compound & symmetry & case & method & result \\
\hline
ruthenium monoaluminide (RuAl) & #221 & Sb randomly substituted for Al, 50% of Al sites, equivalent to 25.0 per 100 total lattice sites & GGA-PBEsol & typical nearest-neighbour Al–Al separation 2.98 angstrom; typical distance d(Al–Sb) to the closest Sb atom 3.06 angstrom; typical distance d(Al–Ru) to the closest Ru atom 2.60 angstrom; typical nearest-neighbour Sb–Sb separation 3.14 angstrom; typical distance d(Sb–Ru) to the closest Ru atom 2.63 angstrom; typical nearest-neighbour Ru–Ru separation 3.06 angstrom \\
Zr4Al3 & #191 & chemical (antisite) disorder, long-range atomic order 0.75, ordered limit 1, random limit 0 & GGA-PBEsol & typical nearest-neighbour Al–Al separation 2.66 angstrom; typical distance d(Al–Zr) to the closest Zr atom 2.89 angstrom; typical nearest-neighbour Zr–Zr separation 2.91 angstrom \\